Computed values

formula & space group & method & bulk modulus [GPa] \\
\hline
Ni₃Sm₃Sb₄ & No. 220 & r2SCAN & 85 \\
Cu₂SeS & No. 122 & PBEsol & 90 \\
Cs₂SiF₆ (cesium hexafluorosilicate) & No. 225 & r²SCAN+rVV10 & 23 \\
NaGe₂N₃ & No. 36 & r2SCAN & 152 \\
PdHf2S4 & C2/m & r2SCAN & 65 \\
Sc8ZrN9 & I4/mmm & r2SCAN & 220 \\
Ba₂KPCl₂ & No. 164 & r²SCAN+rVV10 & 27 \\
Ge₃I₄Br₂ & No. 164 & r²SCAN+D4 & 16 \\
Sn₈NiCa₄P₈ & No. 166 & r2SCAN & 57 \\
Cd4SeS3 & Pmn21 & r²SCAN+rVV10 & 61 \\
Co₈Fe₃Ti₂Si₃ & No. 123 & r2SCAN & 211 \\
Tl4UO5 & I4/m & r2SCAN & 41 \\